Calculated properties

NbVN2 in P-6m2 was studied in DFT (PBEsol), where its V/N equals 9 Å³/atom. The (100) surface of Hf3ZrN4 in Imm2 (7.9 Å film) was studied in DFT (PBE), where its mean nearest-neighbor separation equals 2.168 angstrom, its distance between the top and bottom atomic planes of the slab equals 6.303 angstrom and its shortest interatomic distance equals 2.066 angstrom. The (0001) face of ilmenite nickel(II) titanate in R-3 (film thickness 9.0 Å) was studied in DFT (PBEsol) (remark: not the ground state), where its ionization potential (IP) equals 6.9 eV. Within DFT (PBE), the (100) surface of ZrSiS in P4/nmm (10.5 Å film) (remark: doubtful: it includes the strain energy of another functional's geometry) is found to have a surface energy σ of 1.6 J/m^2.